Within r²SCAN, an O atom (bonded to 1 In and 2 Ga; 3.29 Å from the defect) at interstitial H (charge +1; as a hydroxyl; nearest metals Zn at 2.2 Å, Ga at 2.4 Å, In at 2.7 Å, Ga at 2.8 Å and In at 2.9 Å) in InGaZnO4 with an amorphous structure (remark: such values missed their lab check; a learned potential made the glass) is found to have a quadrupole coupling C_Q of ¹⁷O of 5.39 MHz and a field-gradient asymmetry η of 0.50.